DFT results

## Ag7In [Fmmm]
rMS-RPBEl results
calculated band gap: 0.00 eV

## Sr3ZnS4 (strontium zinc sulfide) [P4/mmm]
PET-OMat-S+D3(BJ) (machine-learned potential) results
remark: without LO-TO splitting
top optical phonon: 364 cm-1

## NbV2P [Cmcm], -2% biaxial strain in the (001) plane
GGA-PBEsol results
volume: 13.4 Å³/atom

## SmAuGe (samarium gold germanide) [Cmc2_1], biaxially strained by -1% in the (0001) plane
GGA-PBEsol results
longest distance from Au to its first shell of neighbours: 2.557 Å
strain normal to the (0001) plane: 1.723 %

## Mg2SbP3 [Cmc2_1]
GGA-PBEsol results
transverse speed of sound in a polycrystal: 2.609 km/s
elastic Debye temperature: 299.2 K

## CsIF2 [P6_3/mmc]
GGA-PBEsol results
volume: 32.3 Å³/atom

## SrPtCu4 [P-6m2]
SevenNet-l3i5 (machine-learned potential) results
remark: without LO-TO splitting
top optical phonon: 205 cm-1

## Hf4MoC2N3 [I4mm]
OFR2 results
density of states within about 0.2 eV of the Fermi level: 0.371 states/eV per atom

## Sc3S4 (scandium sulfide) [C2/m]
r²SCAN results
lattice constant a: 12.23 Å
lattice constant b: 3.685 Å
lattice constant c: 6.409 Å
density: 3.086 g/cm³
mean distance to the nearest neighbour: 2.564 Å
β of the conventional cell: 101.3 °

## V5IrSi2 (vanadium iridium silicide) [P-4m2]
HSE results
remark: doubtful: it includes the strain energy of another functional's geometry
energy of formation: -0.72 eV/atom

## U-Au-Cu compound UAuCu4 [F-43m]
OFR2 results
density of states within about 0.2 eV of the Fermi level: 2.188 states/eV per atom
spin polarisation near the Fermi level: 49.21 %
largest spin moment on one atom: 0.382 μB

## WMoO6 [R3m], -0.5% biaxial strain in the (0001) plane
mTASK results
remark: doubtful
hole mass (harmonic mean over directions): 1.627 m_e

## In6AlGaP8 (indium aluminum gallium phosphide) [Amm2]
r²SCAN results
volume: 24.3 Å³/atom

## Mg2LuBiO6 [R3]
HSE results
calculated band gap: 3.49 eV

## Zr-Cr-Au compound Zr2CrAu [P4/mmm], in the Zr2MoAu lattice
PBEsol+DMFT results
largest lasting moment of a d shell in the paramagnet: 0.649 μB
largest instantaneous moment of a d shell: 2.050 μB
mass enhancement of the quasiparticles: 1.266

## Sr4WSnO8 [P4/mmm]
GGA-PBEsol results
density of states within about 0.4 eV of the Fermi level: 0.199 states/eV per atom

## Cd3Zn2S3Te2 [I-4m2]
Stillinger-Weber (force field) results
shear modulus (Hill average): 31.30 GPa
Young's modulus (Hill average): 80.82 GPa
elastic constant C11: 109.3 GPa
elastic constant C12: 37.64 GPa
elastic constant C13: 48.16 GPa
elastic constant C33: 94.39 GPa

## V6NiP (vanadium nickel phosphide) [P-3]
r²SCAN+rVV10 results
remark: doubtful: it includes the strain energy of another functional's geometry
energy of formation: -0.43 eV/atom

## plutonium monosilicide [Pnma]
r²SCAN results
remark: doubtful
shear modulus (Hill average): 54.85 GPa
Young's modulus (Hill average): 133.4 GPa
Poisson's ratio (Hill average): 0.216
longitudinal speed of sound in a polycrystal: 3.875 km/s
transverse speed of sound in a polycrystal: 2.333 km/s
elastic Debye temperature: 272.4 K

## N2S3O2 [C2/c]
B1WC results
calculated band gap: 2.29 eV

## B5N3As2 [Cm], biaxially strained by +2% in the (001) plane
HSE results
calculated smallest direct gap: 1.281 eV

## lithium superoxide [Pnnm]
HSE results
calculated band gap: 0.00 eV

## Ba4O3 [R-3m], at 2 GPa
r²SCAN results
volume: 25.1 Å³/atom

## Ag3Au3O4 (silver gold oxide) [R-3m], ε_[0001] = +2.4%, uniaxial
r²SCAN results
mean transverse strain: -0.616 %